DFT results

HSE06@PBE run on ZrSn3S8, sheet finished: calculated band gap Eg = 1.7 eV